First-principles data

r²SCAN gives a nitrogen–lithium defect pair (N_O–Li_i) in monoclinic HfO2 in P2_1/c (lowest-energy configuration for each charge state) (remark: not checked against measurements) a lowest eigenvalue of the elastic dipole tensor in charge state 0 (positive for lattice expansion) of -0.2 eV, a P2 (q = 0), elastic dipole tensor eigenvalue with P1 ≤ P2 ≤ P3 (positive for expansion) of 3.5 eV and a largest eigenvalue of the defect force-dipole tensor at charge 0 (positive when the defect expands the lattice) of 10.7 eV.